First-principles data

compound, space group, system, functional, remark, result
alpha-quartz silicon(IV) oxide, No. 154, "H interstitial defect complexed with substitutional Al on the Si site, charge 0, atom: O with 1 H at 0.98 Å, 1 Si at 1.69 Å and 1 Al at 1.89 Å, 1.0 Å from the defect", r²SCAN, -, QTAIM atomic charge of O in the ground state -1.54 e; Δq_Bader(O) relative to the pristine bulk 0.08 e
"Si(100)-(2×1), with one H on each dimer atom", -, "O atom (in CO2; bonded to C) of reacted CO2 (inserted into a surface Si-Si bond), coverage 0.85 per nm²", r2SCAN on r2SCAN+rVV10 geometries, "other products may be lower; less sure, as electrons probably drifted into a level that the hole pulls down", "QTAIM charge of O in the presence of the core hole, including the hole's charge -0.67 e; Bader electron gain ΔN of the adsorbate in response to core ionization (overestimates the transferred charge) 0.46"
hydroxylated anatase TiO₂(001) slab with 4.7 terminally bound OH per nm² of surface, -, "O atom (in C6H15O3Ti; bonded to H and Ti; accepting an H bond from O, donating an H bond to O) of the adsorbed product of the step O-Ti(OiPr)3* + H2O → O-Ti(OH)(OiPr)2* + iPrOH (earlier: Ti(OiPr)4 binds at O-H and loses OiPr as iPrOH), adsorption density 0.78 nm⁻²", r2SCAN on r2SCAN+rVV10 geometries, the real surface's full reconstruction is left out; the product may have lower forms, "atoms-in-molecules (AIM) charge on O in the ground state -1.22 e; QTAIM charge of O in the presence of the core hole, including the hole's charge -0.76 e; Bader electron gain ΔN of the adsorbate in response to core ionization (overestimates the transferred charge) 0.24"
indium gallium zinc oxide (InGaZnO₄), No. 10, "F interstitial defect complexed with a F interstitial defect, ordered Ga and Zn rows, Q = 0, site: O, coordination: 2 × Ga (d = 1.89–1.90 Å) + 2 × Zn (d = 1.99–2.34 Å)", r²SCAN, -, q_Bader(O) for one atom 2.9 Å from the defect center -0.73 e; q_Bader(O) for one atom 3.0 Å from the defect center -1.29 e; q_Bader(O) averaged over 2 atoms 3.1 Å from the defect center -1.29 e; q_Bader(O) for one atom 3.2 Å from the defect center -1.29 e; q_Bader(In) for one atom 3.4 Å from the defect center 1.95 e; q_Bader(Zn) for one atom 3.5 Å from the defect center 1.37 e
clean MgO(100) slab, -, "O atom (bonded to H and C, and to Mg of the surface; donating an H bond to O) of intact adsorbed MeOH, adsorption density 0.71 nm⁻²", r2SCAN on r2SCAN+rVV10 geometries, -, "atoms-in-molecules (AIM) charge on O in the ground state -1.26 e; QTAIM charge of O in the presence of the core hole, including the hole's charge -0.74 e; Bader electron gain ΔN of the adsorbate in response to core ionization (overestimates the transferred charge) 0.16"
"fluorinated monoclinic HfO2(001), with 7.6 bridging F per nm²", -, "surface O atom (bonded to 2 Hf, and to Si of the adsorbate; level with the adsorbate-free surface's top heavy atom) beside reacted SiMe3Cl (split into C3H9Si (on O) and Cl (on Hf)), coverage 0.95 per nm²", r2SCAN on r2SCAN+rVV10 geometries, "one of several forms of this termination; the surface is metastable, as it has a lower form; other products may be lower", "atoms-in-molecules (AIM) charge on O in the ground state -1.46 e; QTAIM charge of O in the presence of the core hole, including the hole's charge -0.87 e"
pristine molybdenum (110) substrate, -, "O atom (in C10H14CuO4; bonded to C, and to Mo of the surface) of the adsorbed product of the step Cu(acac)2 → Cu(acac)* + acac*, adsorption density 0.89 nm⁻²", r2SCAN on r2SCAN+rVV10 geometries, the product may have lower forms, "atoms-in-molecules (AIM) charge on O in the ground state -1.13 e; QTAIM charge of O in the presence of the core hole, including the hole's charge -0.73 e; Bader electron gain ΔN of the adsorbate in response to core ionization (overestimates the transferred charge) 0.78"
wurtzite zinc monoxide, -, "Zn monovacancy complexed with substitutional In on the Zn site, charge -1, atom: O with 3 Zn at 1.88 to 1.89 Å, 2.1 Å from the defect", r²SCAN, -, QTAIM atomic charge of O in the ground state -1.24 e; Δq_Bader(O) relative to the pristine bulk 0.03 e
zirconium(IV) silicate (ZrSiO₄), No. 141, "substitutional N on the O site, charge -1, atom: O with 1 Si at 1.64 Å and 2 Zr at 2.08 to 2.32 Å, 2.5 Å from the defect", r²SCAN, -, QTAIM atomic charge of O in the ground state -1.48 e; Δq_Bader(O) relative to the pristine bulk 0.00 e
ordered Hf₀.₅Zr₀.₅O₂, No. 7, "H interstitial defect complexed with substitutional Al on the Zr site, polar o-phase, (001) planes stacked Hf/Zr/Hf/Zr, q = 0", r²SCAN, -, q_Bader(O) for one atom 3.6 Å from the defect center -1.33 e; q_Bader(Hf) for one atom 4.1 Å from the defect center 2.65 e
bixbyite diindium trioxide, -, "substitutional Te on the O site, defect charge of 0", r²SCAN, -, q_Bader(O) for one atom 4.3 Å from the defect center -1.27 e; q_Bader(O) for one atom 4.4 Å from the defect center -1.27 e; q_Bader(O) for one atom 4.6 Å from the defect center -1.28 e
alpha-Al2O3, R-3c, "Ge on Al's site next to interstitial O, charge -3", r²SCAN, -, q_Bader(O) for one atom 3.8 Å from the defect center -1.68 e; q_Bader(O) for one atom 3.9 Å from the defect center -1.64 e; q_Bader(O) averaged over 2 atoms 4.6 Å from the defect center -1.65 e